First-principles data

Al2Co3Nb (P4/mmm), external pressure of 5 GPa
functional: DFT-HSE06
remark: without LO-TO splitting
highest zone-center phonon frequency: 411 cm⁻¹

Mg3HgS3Se (R3m)
functional: DFT-r2SCAN
formation energy: -1.26 eV per atom

GaSc2YN4 (Cmmm), -1.6% equibiaxial strain in (001)
functional: PET-OMat-S (machine-learned potential)
energy relative to the unstrained cell: 7.113 meV/atom
mean in-plane stress, positive in tension: -6.024 GPa

OsNaCsO4 (I-4), -0.5% equibiaxial strain in (100)
functional: DFT-r2SCAN
volume: 23.2 Å³ per atom